First-principles data

- antiperovskite Lu3InN: r2SCAN+rVV10 surface energy of the lowest termination of the easiest face 1.10 J/m², work function of the lowest termination of the easiest face 3.40 eV
- NiBe (Pm-3m): r2SCAN surface energy of the lowest termination of the easiest face 2.53 J/m², work function of the lowest termination of the easiest face 5.21 eV
- Ba1 Ge3 Rh4 (P4/mmm, tetragonal): r2SCAN surface energy of the lowest termination of the easiest face 0.86 J/m²
- Ac3InN (Pm-3m): r2SCAN+rVV10 surface energy of the lowest termination of the easiest face 0.73 J/m², work function of the lowest termination of the easiest face 2.72 eV
- SrY4S5 (I4/mmm): r2SCAN surface energy of the lowest termination of the easiest face 0.52 J/m², work function of the lowest termination of the easiest face 1.35 eV
- Ba1 Ga1 Pd1 (P2_13, cubic): r2SCAN surface energy of the lowest termination of the easiest face 0.42 J/m²
- inverse perovskite Sc3InN: r2SCAN+rVV10 surface energy of the lowest termination of the easiest face 1.26 J/m², work function of the lowest termination of the easiest face 3.64 eV
- Br3 In1 La3 (Pm-3m, cubic): r2SCAN+rVV10 surface energy of the lowest termination of the easiest face 0.37 J/m², work function of the lowest termination of the easiest face 2.35 eV
- Ge2 La1 Rh2 (I4/mmm, tetragonal): r2SCAN surface energy of the lowest termination of the easiest face 0.99 J/m²
- C2 Cl5 La4 (Immm, orthorhombic): r2SCAN+rVV10 surface energy of the lowest termination of the easiest face 0.36 J/m², work function of the lowest termination of the easiest face 2.06 eV